Computed values

Formula; Symmetry; Case; Method; Result
NpAu2Si2; I4/mmm; neutral Au on the Si site, 25-atom host supercell; PBEsol+D3(BJ)-ATM; "near-Fermi-level density of states (DOS, window half-width ≈ 0.4 eV) 1.514 states/eV per atom; spin polarisation near the Fermi level 78.57 %; net spin magnetisation per cell 19.65 μ_B; highest spin magnetic moment among all atomic sites 3.638 μ_B"
Y5Ir3; P63/mcm; Lu dopant on an Y site (14-fold site), 1 out of 20; HSE; near-Fermi-level density of states (DOS, window half-width ≈ 0.4 eV) 0.577 states/eV per atom